DFT results

- wurtzite GaN co-doped with Mg (16.7% of cation sites) and Hf (16.7% of cation sites), (0001)-oriented film at -2% biaxial strain, single Ga$_{32}$Mg$_8$Hf$_8$N$_{48}$ special quasirandom structure: GGA-PBEsol (remark: not checked against measurements) kt² 3.3 %
- m-zirconia, N$_{i}$, charge +2, spin 1/2, about C1 symmetry, nucleus: Zr with 7 O at 2.04 to 2.46 Å, 3.3 Å from the atom with the most spin: DD-PBE0 on HSE06 geometries e²qQ/h (⁹¹Zr) -40.8 MHz, Voronoi spin population of the atom 0.008 electrons
- PtPb (space group P6$_3$/mmc): GGA-PBEsol (remark: not checked against measurements) product of bulk resistivity and electron mean free path for current along a, with constant mean free path 8.55 ×10⁻¹⁶ Ω m², ρλ along the c axis at constant λ 15.1 ×10⁻¹⁶ Ω m², directionally averaged resistivity–mean free path product, constant-λ approximation 9.99 ×10⁻¹⁶ Ω m²
- the reaction SiF2I* → SiFI* + F* on Si-terminated IrSi(011) (axes b < a < c): RPBE//rev-vdW-DF2 transition-state energy relative to the adsorbed reactant 0.51 eV
- elementary step AlBr$_3$* + * → AlBr$_2$* + Br* on W(110): harmonic transition-state theory on rev-vdW-DF2 (remark: this method missed its lab check on barriers; a bond is so stretched that an adsorbate may be little more than its pieces) log10 of the backward rate constant in site⁻¹ s⁻¹ at 300 °C and unit coverages 5.8
- gas-phase ion-pair formation e⁻ + SiF3(NEt2) → SiF3⁻ + NEt2⁺ (rearranged) + e⁻: PBE0-D3(BJ)//ωB97X-D3(BJ) (remark: not checked against measurements) E$_{th}$ (thermochemical, 0 K) 7.17 eV
- YAG (Y3Al5O12) (space group Ia-3d), interstitial N: r2SCAN with HSE06 band edges (remark: a lower state may be missing; such peaks were too low in GaN) emission maximum assuming radiative hole capture by a center of charge -1 2.07 eV
- θ-alumina (space group C2/m), (V$_{Al}$–V$_{O}$) defect complex, charge 0, spin 1/2, on the Al site with 4 O at a mean 1.77 Å and the O site with 3 Al at a mean 1.83 Å, about Cs symmetry, nucleus: Al with 4 O at 1.73 to 1.80 Å, 3.21 Å from the atom with the most spin: HSE06 (remark: the isotropic part lacks core polarization) principal ²⁷Al hyperfine coupling of smallest magnitude 0.79 MHz, intermediate-magnitude principal value of the ²⁷Al hyperfine tensor -0.97 MHz, ²⁷Al principal hyperfine constant A$_{ii}$ (largest in magnitude) -1.00 MHz
- reaction CHCC* + O* → CCC* + OH* on the Mo(111) surface: RPBE//rev-vdW-DF2 ΔE‡ from the separately adsorbed reactants 1.34 eV
- gas-phase reaction WF$_2$(NH$_2$)⁻ → WF(NH$_2$)⁻ + F: ωB97M-V//ωB97X-D3(BJ) (remark: not checked against measurements) energy change on dissociation at 0 K 5.61 eV
- beta-silicon nitride, (C$_{Si}$–H$_{i}$) defect complex, charge -3, atom: N with 1 C at 1.53 Å and 2 Si at 1.69 to 1.74 Å, 1.5 Å from the defect: HSE06 ΔSCF on r2SCAN geometries (remark: such values missed their lab check) N 1s XPS chemical shift vs. the equivalent site in the defect-free crystal -1.30 eV, N 1s BE shift referenced to the mean over N sites in the pristine host -1.60 eV
- gas-phase abstraction Cu(iPr-amd) + H → Cu(CH3CH(CH3)NC(CH2)NCH(CH3)CH3) + H2, iPr-amd: N,N'-diisopropylacetamidinate: transition-state theory with Eckart tunneling on PW6B95-D3(BJ)//ωB97X-D3(BJ) (remark: not checked against measurements) log10 of the high-pressure-limit rate constant (cm³ molecule⁻¹ s⁻¹) at 100 °C -13.9, log10 of the high-pressure-limit rate constant (cm³ molecule⁻¹ s⁻¹) at 200 °C -13.4, log10 of the high-pressure-limit rate constant (cm³ molecule⁻¹ s⁻¹) at 300 °C -12.9, log10 of the high-pressure-limit rate constant (cm³ molecule⁻¹ s⁻¹) at 400 °C -12.6
- the reaction SiH2F* → SiH2* + F* on Si/Ti-terminated C54-TiSi2(131) (axes a < b < c): optB88-vdW//rev-vdW-DF2 (remark: the same calculation in rev-vdW-DF2 missed its lab check) transition-state energy relative to the adsorbed reactant 0.03 eV
- low-cristobalite SiO$_2$(101) with 4.9 single silanol groups per square nanometre, reaction O-SiMe2(NMe2)* + H2O2 → O-SiMe2(OOH)* + HNMe2 (co-reactant's ligand exchange; following O-H* + SiMe2(NMe2)2 → O-SiMe2(NMe2)* + HNMe2; the grafted Si is bonded to one O of the surface), surface supercell of 1.63 nm²: transition-state theory on RPBE//r2SCAN+rVV10 (remark: r2SCAN+rVV10 missed its lab check on barriers; a higher saddle may lie on the way; a lower path may exist) log10[k(100 °C)/s⁻¹], starting from the adsorbed state -3.6, log10[k(200 °C)/s⁻¹], starting from the adsorbed state -0.2, log10[k(300 °C)/s⁻¹], starting from the adsorbed state 2.0, log10[k(400 °C)/s⁻¹], starting from the adsorbed state 3.6
- clean TiN(100), F atom (bonded to Ti of the surface; one of 2 alike) of reacted octafluorocyclobutane (split into C4F6 (on Ti) and 2 × F (on Ti)), surface coverage 0.86 nm⁻²: PBEsol ΔSCF on r2SCAN+rVV10 geometries (remark: not checked against measurements; other products may be lower) F 1s BE shift (after adding the work function of the surface without adsorbates, reference: F attached to C in C$_4$F$_8$ vapor) -7.85 eV
- osmium (space group P6$_3$/mmc), freestanding [10$\bar{1}$0]-oriented nanowire, 1.16 nm in diameter,, periodic cell containing 36 atoms: r²SCAN (remark: not checked against measurements; magnetic here, unlike the bulk, perhaps spuriously) energy ΔE above the bulk crystalline phase (T = 0 K) 1.219 eV atom⁻¹, excess energy normalized by the nominal surface area at 0 K 4.05 J/m²